First-principles data

Calculations on a (3 1 0)-oriented LaNi₂In₂ surface (space group C2/m, no. 12) (without spin polarization) with r2SCAN+rVV10 yield a work function of 3.88 eV. Calculations on Zn₃WN₄ (space group Pmn2₁, no. 31) with HSEsol yield a formation energy per atom of -0.36 eV/atom. With r2SCAN, we obtain for TaNbMo (space group Fmm2, no. 42) a volume per atom of 17.1 Å³/atom. Calculations on a (1 0 0)-oriented Ta₂Au surface (space group P4₂/mnm, no. 136) with r2SCAN yield a work function of 4.71 eV.